Calculated properties

| Compound | Space group | Case | Method | Remark | net spin within the atom's Voronoi cell [electrons] |
|---|---|---|---|---|---|
| diamond cubic Si | Fd-3m | Cr on Si's site, charge -1, spin 3/2, about C3v symmetry, nucleus: Si with 4 Si at 2.34 to 2.36 Å, 5.86 Å from the atom with the most spin, mean of 3 alike | PBEsol on HSE06 geometries | - | 0.003 |
| alpha-quartz silica | P3_221 | C–O complex (C_Si–O_i), charge -1, spin 1/2, about C1 symmetry, nucleus: C with 4 O at 1.32 to 1.42 Å, part of the defect, 2.77 Å from the atom with the most spin | r²SCAN on HSE06 geometries | this charge is never the stable one | -0.003 |